Calculated properties

Within r2SCAN, Mg30CdZnO32 [P4/mmm] is found to have an electron DOS effective mass of 0.38 m0, a N_c at 300 K of 5.8e+18 cm⁻³, a ΔE to next CB of 2.07 eV, an effective mass (holes) of 2.6 m0, a density of states effective mass of holes of 4.1 m0 and a N_v at 300 K of 2.1e+20 cm⁻³.
ZrAg5 [P4/mmm] was studied in r2SCAN, where its second-order elastic constant C11 equals 128 GPa, its second-order elastic constant C12 equals 80.6 GPa, its second-order elastic constant C13 equals 92.5 GPa, its second-order elastic constant C33 equals 132 GPa, its second-order elastic constant C44 equals 54.2 GPa and its second-order elastic constant C66 equals 15.8 GPa.
HfTiCu2Si4 [P4mm] was studied in r2SCAN, where its compression modulus equals 141 GPa.
CoTc2O8 [P-3m1] was studied in r2SCAN+U+rVV10, where its θ_CW equals 18 K.